Calculated properties

formula & space group & system & method & strain energy [meV per atom] & axial stress under uniaxial loading (tensile positive) [GPa] \\
\hline
Cd₂PI & No. 156 & +3% axial strain along [11-20] at fixed cross-section & MACE-MPA-0 (machine-learned potential) & 4.702 & 1.532 \\